First-principles data

Within r²SCAN+rVV10 shifted to the HSE06 gap, hexagonal cesium antimonide (Cs₃Sb) (space group P6₃/mmc, No. 194) is found to have a static index of refraction (electronic only) of 2.60, an ε∞ of 6.77, a 589 nm refractive index of 2.72, an optical anisotropy Δn in the long-wavelength limit of 0.041, a birefringence (λ = 589 nm) of 0.545 and a direct optical absorption onset E_onset at 1 μm⁻¹ of 0.93 eV. Measurements on Cs3Sb (phase not stated) find a refractive index of 1.98 (at 405 nm).

Within r²SCAN+rVV10 shifted to the HSE06 gap, C8H10Cd2N4O10S (space group P-1) is found to have a static index of refraction (electronic only) of 1.68, an ε∞ of 2.83, a 589 nm refractive index of 1.71, an optical anisotropy Δn in the long-wavelength limit of 0.258, a birefringence (λ = 589 nm) of 0.283 and a constringence of 36.

Within r²SCAN shifted to the HSE06 gap, rhombohedral Ba₃In₂(HPO₃)₆ (space group R3̄, No. 148) is found to have a static index of refraction (electronic only) of 1.63, an ε∞ of 2.64, a 589 nm refractive index of 1.64, an optical anisotropy Δn in the long-wavelength limit of 0.006, a birefringence (λ = 589 nm) of 0.007 and a constringence of 65.

triclinic RaBi₂F₁₂ (space group P1, No. 1) was studied in r²SCAN shifted to the HSE06 gap, where its static index of refraction (electronic only) equals 1.55, its ε∞ equals 2.40, its 589 nm refractive index equals 1.57, its optical anisotropy Δn in the long-wavelength limit equals 0.024, its birefringence (λ = 589 nm) equals 0.026 and its constringence equals 39.

Within r²SCAN+rVV10 shifted to the HSE06 gap, TiF4 (space group P21/c) is found to have a static index of refraction (electronic only) of 1.64, an ε∞ of 2.68, a 589 nm refractive index of 1.66, an optical anisotropy Δn in the long-wavelength limit of 0.053, a birefringence (λ = 589 nm) of 0.055 and a constringence of 46.

Within r²SCAN+rVV10 shifted to the HSE06 gap, Li3AtBr2 (space group Cc) is found to have a static index of refraction (electronic only) of 1.78, an ε∞ of 3.18, a 589 nm refractive index of 1.82, an optical anisotropy Δn in the long-wavelength limit of 0.004, a birefringence (λ = 589 nm) of 0.005 and a constringence of 29.

orthorhombic Sr₂MgBiP (space group Cmc2₁, No. 36) was studied in r²SCAN+rVV10 shifted to the HSE06 gap, where its static index of refraction (electronic only) equals 2.92, its ε∞ equals 8.52, its 589 nm refractive index equals 3.58, its optical anisotropy Δn in the long-wavelength limit equals 0.086, its birefringence (λ = 589 nm) equals 0.263 and its direct optical absorption onset E_onset at 1 μm⁻¹ equals 1.85 eV.

monoclinic BaCuSi₂P₃ (space group P2₁/m, No. 11) was studied in r²SCAN shifted to the HSE06 gap, where its static index of refraction (electronic only) equals 3.05, its ε∞ equals 9.32, its 589 nm refractive index equals 3.52, its optical anisotropy Δn in the long-wavelength limit equals 0.338, its birefringence (λ = 589 nm) equals 0.620 and its direct optical absorption onset E_onset at 1 μm⁻¹ equals 2.06 eV.